crystal & space group & functional & result \\
\hline
Au2 La1 Sb1 & Pmmn, No. 59 & r2SCAN meta-GGA & unscreened Drude plasma energy 3.55 eV; minimum principal-axis bare plasma energy ħω_p,min 2.93 eV; lowest plasmon frequency 12.67 eV; −ε′/ε″ (633 nm) 0.11; solar absorptivity of the opaque material 43 %; luminous transmittance T$_{lum}$ for a 10 nm thin film 29 % \\
Ca4AlSn3 & Pmm2 & r2SCAN meta-GGA & unscreened Drude plasma energy 2.35 eV; minimum principal-axis bare plasma energy ħω_p,min 0.93 eV; lowest plasmon frequency 12.04 eV; solar absorptivity of the opaque material 56 %; luminous transmittance T$_{lum}$ for a 10 nm thin film 26 %; spectral extent of optical hyperbolicity 0.56 eV \\
Ru2 Si2 Tm1 & I4/mmm, No. 139 & r2SCAN meta-GGA & unscreened Drude plasma energy 4.69 eV; minimum principal-axis bare plasma energy ħω_p,min 4.29 eV; lowest plasmon frequency 18.45 eV; solar absorptivity of the opaque material 48 %; luminous transmittance T$_{lum}$ for a 10 nm thin film 30 %; spectral extent of optical hyperbolicity 0.00 eV \\
Lu1 Pd1 Sn1 & P-62m, No. 189 & r2SCAN meta-GGA & unscreened Drude plasma energy 3.54 eV; minimum principal-axis bare plasma energy ħω_p,min 2.66 eV; lowest plasmon frequency 14.53 eV; −ε′/ε″ (633 nm) 0.13; solar absorptivity of the opaque material 46 %; luminous transmittance T$_{lum}$ for a 10 nm thin film 28 % \\
Mo1 Zr5 & P4/mmm, No. 123 & r2SCAN meta-GGA & unscreened Drude plasma energy 4.92 eV; minimum principal-axis bare plasma energy ħω_p,min 3.44 eV; lowest plasmon frequency 16.33 eV; −ε′/ε″ (633 nm) 0.24; solar absorptivity of the opaque material 36 %; luminous transmittance T$_{lum}$ for a 10 nm thin film 29 % \\
Cu1 Ge1 Ta4 & P4/mcc, No. 124 & r2SCAN meta-GGA & unscreened Drude plasma energy 3.22 eV; minimum principal-axis bare plasma energy ħω_p,min 2.57 eV; lowest plasmon frequency 19.53 eV; solar absorptivity of the opaque material 45 %; luminous transmittance T$_{lum}$ for a 10 nm thin film 18 %; spectral extent of optical hyperbolicity 0.00 eV \\
Pt4 Sn5 & P6$_{3}$/mmc, No. 194 & r2SCAN meta-GGA & unscreened Drude plasma energy 6.03 eV; minimum principal-axis bare plasma energy ħω_p,min 4.01 eV; lowest plasmon frequency 14.90 eV; −ε′/ε″ (633 nm) 0.17; solar absorptivity of the opaque material 36 %; luminous transmittance T$_{lum}$ for a 10 nm thin film 27 % \\
Au3 Y4 Zn1 & Pmm2, No. 25 & r2SCAN meta-GGA & unscreened Drude plasma energy 2.95 eV; minimum principal-axis bare plasma energy ħω_p,min 2.37 eV; lowest plasmon frequency 12.74 eV; −ε′/ε″ (633 nm) 0.68; solar absorptivity of the opaque material 38 %; luminous transmittance T$_{lum}$ for a 10 nm thin film 38 % \\
Ca2 S4 Sc1 Y1 & P2/m, No. 10 & r2SCAN meta-GGA & unscreened Drude plasma energy 4.30 eV; minimum principal-axis bare plasma energy ħω_p,min 3.51 eV; lowest plasmon frequency 2.17 eV; photon-energy span of the clear window above the plasmon 1.54 eV; −ε′/ε″ (633 nm) 0.45; solar absorptivity of the opaque material 53 % \\
Sc2CrRu5B2 & P4/mbm & r2SCAN meta-GGA & unscreened Drude plasma energy 3.44 eV; minimum principal-axis bare plasma energy ħω_p,min 2.40 eV; lowest plasmon frequency 21.76 eV; solar absorptivity of the opaque material 40 %; luminous transmittance T$_{lum}$ for a 10 nm thin film 15 %; spectral extent of optical hyperbolicity 0.00 eV \\
La8 S1 Sn3 Te4 & R-3m, No. 166 & r2SCAN+rVV10 & unscreened Drude plasma energy 2.83 eV; lowest plasmon frequency 13.43 eV; solar absorptivity of the opaque material 64 %; luminous transmittance T$_{lum}$ for a 10 nm thin film 42 %; spectral extent of optical hyperbolicity 0.00 eV; interband ε$_{2}$ averaged over 800–2500 nm 7.3 \\
As1 Au2 Pd8 & P4/mmm, No. 123 & r2SCAN meta-GGA & unscreened Drude plasma energy 3.84 eV; minimum principal-axis bare plasma energy ħω_p,min 3.50 eV; −ε′/ε″ (633 nm) 0.34; solar absorptivity of the opaque material 34 %; luminous transmittance T$_{lum}$ for a 10 nm thin film 25 %; spectral extent of optical hyperbolicity 0.00 eV \\